First-principles data

According to r2SCAN+rVV10, a (112̄0)-oriented surface of rhombohedral In₆SnBr₈ in R3̄, #148 has a surface energy σ of 0.2 J m⁻².
According to r2SCAN+rVV10, a (112̄0)-oriented surface of hexagonal CaCoOTe in P6₃mc, #186 has a surface energy σ of 0.7 J m⁻².
At the r2SCAN level, a (2 1 1̄)-oriented surface of monoclinic Nb₅In in C2/m, #12 shows a surface energy σ of 2.1 J m⁻².
At the r2SCAN level, a (2 1 0)-oriented surface of cubic Ca₆SnO₈ in Fm3̄m, #225 shows a surface energy σ of 1.3 J m⁻².
According to r2SCAN+rVV10, the (11-2) surface of Pb6Se5 in C2/m has a surface energy σ of 0.4 J m⁻².
At the r2SCAN level, the (110) surface of WRu2Be in Fm-3m shows a surface energy σ of 3.2 J m⁻².
At the r2SCAN level, the (001) surface of Ti3NiC in Cmcm (no spin) shows a surface energy σ of 2.4 J m⁻².
According to r2SCAN, a (2 1 1)-oriented surface of tetragonal BeGeAs₂ in I4̄2d, #122 has a surface energy σ of 1.0 J m⁻².
At the r2SCAN level, a (101̄0)-oriented surface of hexagonal Sc₅Te₃ in P6₃/mcm, #193 shows a surface energy σ of 0.6 J m⁻².
According to r2SCAN, a (1 0 3)-oriented surface of tetragonal Ba₁₅Cu₃₂GeO₃₂ in I4̄m2, #119 has a surface energy σ of 0.7 J m⁻².
According to r2SCAN, a (0 1 0)-oriented surface of orthorhombic caesium ruthenate (Cs₂RuO₄) in Pnma, #62 has a surface energy σ of 0.2 J m⁻².
At the r2SCAN+rVV10 level, a (1 1 0)-oriented surface of MoSi2-type Au₂Al shows a surface energy σ of 1.1 J m⁻².